Simulation summary

Formula & Space group & Functional & Lowest Γ-point phonon frequency excluding acoustic modes (imaginary reported as negative) [cm-1] \\
\hline
tetragonal LaFeNiSi$_{2}$ & I-4m2, no. 119 & HSE06 & 158.5 \\
rhombohedral ordered In$_{0.2}$Al$_{0.8}$As$_{0.2}$Sb$_{0.8}$ & R3m, no. 160 & r2SCAN & 32.58 \\
Zr2Si & I4/mcm & PET-OMat-S (machine-learned potential) & 138.8 \\
FePt2Ni & P4/mmm & PET-OMat-S (machine-learned potential) & 96.47 \\